First-principles data

When the (110) surface plane of GeNiPtSi (space group P4mm, #99) (4.8 Å film) is calculated with DFT (LDA), the density of states within about 0.2 eV of the Fermi energy is 0.279 states/eV per atom.
We ran AM05+SOC on the neutral V_Te defect (6-fold site) in Ge2SeSnTe2 (space group P3m1, #156) (24-atom cell, from the pure elements) (remark: doubtful: it includes the strain energy of another functional's geometry) and found that its formation energy E_f is 1.77 eV.
When a two-dimensional structure of CuO2Sn (space group P4mm, #99) (2 layers) is calculated with DFT (LDA) (remark: doubtful: the k-mesh, or the interpolation on it, may be too coarse), the WF is 5.33 eV.
When the (100) surface plane of Ge2PtZr (space group Pmn2_1, #31) (6.2 Å film) is calculated with MS2 (remark: doubtful: it includes the strain energy of another functional's geometry), the surface formation energy is 1.44 J/m².